Computed values

crystal  space group  method  average volume per atom [Å^3/atom]
tetragonal Al2GeSe  No. 122  r2SCAN  23.6
rhombohedral ordered AlTe0.5Se0.5  No. 160  r²SCAN+rVV10  28.1
rhombohedral Sn5Te6  No. 166  HSE06+D3  29.9
monoclinic ordered AgAlTe1.5Se0.5  No. 5  r²SCAN+rVV10  28.7